Calculated properties

1. Ti substituting for Si at the coincidence interface of C54 TiSi2(001) with Ru(0001), one antisite atom per 0.79 nm², matched at 1:3 surface cells, rotated by 29.9°, Ru strained by 2% and 1.4%, with a the shortest axis and c the longest: r2SCAN (remark: not checked against measurements; an idealized interface, with no sites tried inside the Ru; the conductor would break within itself first) free-surface segregation energy from a substitutional site in bulk TiSi2 (negative if bound) (antisite atom on the TiSi2 fracture surface) -1.55 eV